Calculated properties

At the r2SCAN+rVV10 level, the band of the O-H stretch of weakly hydrogen-bonded OH bonded to Si (the higher in wavenumber of 2 such; 3 modes per cell) at the reacting site before the step O-HfCl3* + Me2NNH2 → O-HfCl2(NHNMe2)* + HCl (earlier: HfCl4 binds at O-H and loses Cl as HCl) on Q³ α-cristobalite SiO₂(101) surface (4.9 SiOH nm⁻²) (cell covering 1.6 square nanometres) (remark: such values missed their lab check in r2SCAN+rVV10) shows an intensity-weighted average harmonic wavenumber of 3773 cm^-1 and a harmonic wavenumber ν̃ of the deuterated analogue (D instead of H) of 2748 cm^-1.